Calculated properties

[GGA-PBE] 2 nm of TiN with Σ5(210) boundaries lined with Sc and O: copper solution energy E_sol = 0.601 eV, migration barrier of copper = 0.691 eV, grain boundary formation energy = 1.38 J/m²